the gas-phase reaction Ag(thd) → Ag + thd (thd: 2,2,6,6-tetramethyl-3,5-heptanedionato) was studied in CCSD(T)//PBE0-D3(BJ) (remark: not checked against measurements), where its reaction enthalpy for bond cleavage at 298 K equals 242.2 kJ mol⁻¹.